compound, space group, system, expt., theory, remark, result
Li(110)–Al2O3(11−20) (corundum structure) interface, -, -, -, r²SCAN+rVV10 with HSE06 band edges, -, φBn 2.55 eV
Mo/In2AsP(001) Schottky junction, -, -, -, r²SCAN with HSE06 band edges, this method failed a lab check: a barrier's change between two contacts on one III–V crystal; this method failed a lab check: a barrier's change between two nitrides or other such compounds on Si or Ge, φBn -0.06 eV; φBp 0.81 eV
film of SrHBr(001) on InI(010), -, -, -, r²SCAN+rVV10, -, ideal work of separation 0.20 J m⁻²; shortest nearest-neighbor distance across the interface 3.47 Å; interface dipole barrier 0.08 eV
film of Al4C3(0001) on Ca2Si(100), -, -, -, r²SCAN+rVV10, -, ideal work of separation 0.73 J m⁻²; shortest nearest-neighbor distance across the interface 2.68 Å; interface dipole barrier 0.48 eV
Fm-3m TaN(100) on R-3m RbNdSe2(0001), -, -, -, r²SCAN+rVV10 with HSE06 band edges, this method failed a lab check: a barrier's change between two metals on one substrate; 4f levels left out, φBn 2.39 eV; φBp 0.12 eV
IrF3(0001) with a Ti(0001) overlayer, -, -, -, r²SCAN+rVV10 with HSE06 band edges, this method failed a lab check: a barrier's change between two metals on one substrate, φBn 1.02 eV; φBp 2.21 eV
C2/m Al2O3(100) on F-43m InSb(100), -, -, -, r²SCAN+rVV10 with HSE06 band edges, -, VBO (film − the substrate) -4.32 eV; CBO (film − the substrate) 2.23 eV
Se_Si at the WSi2(110)/Si(001) interface, -, 1.12×10¹⁴ cm⁻², -, r2SCAN meta-GGA, an idealized interface; this method failed its lab check, "n-type SBH modulation by the interfacial dopant, relative to the undoped contact -0.08 eV"
Bi(0001)–Y2SiO5(001) (X2 oxyorthosilicate type) interface, -, -, -, r²SCAN+rVV10 with HSE06 band edges, -, φBn 3.66 eV
"Rh2Si/Si(001) Schottky junction, with segregated Sc", -, -, -, r2SCAN meta-GGA, -, interfacial energy σ -0.06 J m⁻²
Fm-3m ZrC(100) on F-43m GaSb(110), -, -, -, r²SCAN+rVV10 with HSE06 band edges, this method failed a lab check: a barrier's change between two metals on one substrate, φBn 0.49 eV; φBp 0.13 eV
K0.5Ag0.5Ta0.75Nb0.25O3/LaSc0.75In0.25O3 on LaSc0.75In0.25O3(001), -, -, -, a dielectric-dependent hybrid+SOC, -, VBO (first layer − the second layer) 0.316 eV; computed Eg(first layer) 3.153 eV; computed Eg(second layer) 6.370 eV
Ge, Fd-3m, -, "Ge (diamond, Fd-3m): electronic permittivity = 16.5 (at 2500 nm, 290 K, at 2.5 um, not long-wavelength limit)", r2SCAN meta-GGA, a coarse k-mesh leaves it low, high-frequency dielectric constant 15.1
In0.9375Ga0.0625As0.5625P0.4375/InxAl1−xAs (x = 0.75) heterojunction (substrate: InP(110)), -, -, -, HSE06+SOC, -, CBO (second layer − the first layer) 0.145 eV; VBO (first layer − the second layer) -0.049 eV; computed Eg(first layer) 0.804 eV; computed Eg(second layer) 0.900 eV
Sr3P2O8(0001) with a Bi(0001) overlayer, -, -, -, r²SCAN+rVV10 with HSE06 band edges, this method failed a lab check: a barrier's change between two metals on one substrate, φBn 5.78 eV; φBp 1.75 eV
AuPb2 on AlGaSb2(110), -, -, -, r2SCAN meta-GGA, -, interfacial energy σ 0.47 J m⁻²
AgZn on ZnO(000-1), -, -, -, r²SCAN with HSE06 band edges, this method failed its lab check, φBn 0.25 eV; φBp 2.25 eV
BaSiF6(10-10) with a BaPd(010) overlayer, -, -, -, r²SCAN+rVV10 with HSE06 band edges, this method failed a lab check: a barrier's change between two metals on one substrate, φBn 1.84 eV; φBp 8.48 eV
GdNbO4(010) with an Au(111) overlayer, -, -, -, r²SCAN+rVV10 with HSE06 band edges, this method failed a lab check: a barrier's change between two metals on one substrate; 4f levels left out, φBn 1.62 eV; φBp 3.56 eV
"AlAs(110)/Ga2AsP(112) [zincblende (110)] heterostructure, lattice match 2", -, -, -, r²SCAN+rVV10, not checked against measurements, VBO (film − the substrate) -0.31 eV; CBO (film − the substrate) -0.03 eV
"AgAlS2(101)/CuInS2(101) heterostructure, lattice match 2", -, -, -, r²SCAN+rVV10 with dielectric-dependent hybrid r²SCAN band edges, this method missed its lab check, VBO (film − the substrate) -1.26 eV; CBO (film − the substrate) 1.39 eV
NiAs/CdS(0001) Schottky junction, -, -, -, r2SCAN meta-GGA, -, interfacial energy σ 0.76 J m⁻²
Re3B/H-terminated diamond(001) Schottky junction, -, -, -, r2SCAN meta-GGA, -, interfacial energy σ 3.37 J m⁻²
Pb(111)–GeO2(0001) (quartz structure) interface, -, -, -, r²SCAN+rVV10, this method failed a lab check: a work of adhesion's change between two substrates, ideal work of separation 0.30 J m⁻²; W_adh (upper limit 2 × metal surface energy) 0.30 J m⁻²; wetting angle 111 deg